A W atom (bonded to 2 O at 2.10 to 2.18 Å and 8 W at 2.66 to 3.21 Å; bonded to the added O; in the electrode's outer plane) at interstitial O (1.2 Å outside the electrode's outer plane) in a stack of amorphous SiO2 between W(110) electrodes with 1.8 more O per nm² was studied in r2SCAN ΔSCF (remark: atoms' shifts narrowly missed their lab check; one small model of the interface; the stack has a lower, rebuilt form), where its core-level W 4f binding-energy shift (relative to the same atom without the defect) equals 0.38 eV.
La_Hf–W_Hf in ordered Hf₀.₅Zr₀.₅O₂ [Pc, #7] (polar orthorhombic phase, Hf and Zr in alternate (001) planes, charge +1, atom: W with 7 O at 1.81 to 2.23 Å, part of the defect) was studied in HSE06 ΔSCF on r2SCAN geometries (remark: such values missed their lab check, which had only other elements), where its core-level W 4f binding-energy shift (relative to W on Hf's site at charge +2) equals -0.18 eV.
A W atom (bonded to 1 H at 1.86 Å and 5 Se at 2.47 to 2.57 Å; bonded to the added H; 3.2 Å into the monolayer WSe2 from the other interface) at a Se vacancy with added 2 H (charge 0; 2.0 Å into the monolayer WSe2 from the interface) in a stack of a-HfO₂/ML-WSe₂ was studied in r2SCAN ΔSCF on HSE06+D3(BJ) geometries (remark: atoms' shifts narrowly missed their lab check; one small model of the interface), where its core-level W 4f binding-energy shift (relative to the mean line inside the monolayer WSe2 without the defect) equals 0.14 eV.
C_O–W_Hf in baddeleyite-type HfO₂ (charge +2, on the O site with 3 Hf at 2.04 to 2.14 Å, atom: W with 1 C at 1.88 Å and 6 O at 1.99 to 2.14 Å, part of the defect) was studied in PBEsol ΔSCF on r2SCAN geometries (remark: such values missed their lab check, which had only other elements), where its core-level W 4f binding-energy shift (relative to W on Hf's site at charge +2) equals -1.86 eV.
A W atom (bonded to 1 N at 1.93 Å, 1 O at 2.03 Å and 6 W at 2.57 to 3.47 Å; bonded to the added N; in the electrode's outer plane that the polarization points towards) at N on O's site (in the electrode's outer plane that the polarization points towards) in a stack of W(001)/Hf₀.₅Zr₀.₅O₂ (orthorhombic)/W(001) + 6.0 O/nm² was studied in PBEsol ΔSCF on r2SCAN geometries (remark: atoms' shifts narrowly missed their lab check; one small model of the interface; the stack has a lower, rebuilt form; includes a wider rearrangement of the stack; atoms move off their sites), where its core-level W 4f binding-energy shift (relative to the same atom without the defect) equals -0.25 eV, its initial-state part of the W 4f shift (relative to the same atom without the defect) equals -0.36 eV and its final-state (screening) part of the W 4f shift (relative to the same atom without the defect) equals 0.11 eV.